When Ru substituting for Rh in Nb6FeRh (space group Pm-3) (1 in 4) is calculated with r2SCAN+rVV10 (remark: doubtful: the average over energy may be far from the value at the Fermi level itself, and can even change the other way), the near-Fermi-level density of states (DOS, window half-width ≈ 0.4 eV) is 0.739 states/eV per atom.

We ran SevenNet-l3i5 (machine-learned potential) on tetragonal V$_{4}$W$_{5}$ (space group I4/mmm) and found that its elastic stiffness c11 is 317.2 GPa, its elastic stiffness c12 is 241.2 GPa, its elastic stiffness c13 is 231.8 GPa, its elastic stiffness c33 is 320.1 GPa and its elastic stiffness c44 is 44.31 GPa.